DFT results

ωB97M-V//r2SCAN+rVV10 gives ZrCl4 adsorbed on dried amorphous SiO2, with strained, exposed Si and 1.4 free OH per nm² (coverage 0.69 per nm², intact) (remark: the same calculation in r2SCAN+rVV10 missed its lab check; one small patch, and a learned potential made the glass; the surface is metastable, as it has a lower form; at best metastable, as a reacted form is lower in r2SCAN+rVV10) an adsorption energy E_ads (negative = exothermic) of -1.16 eV.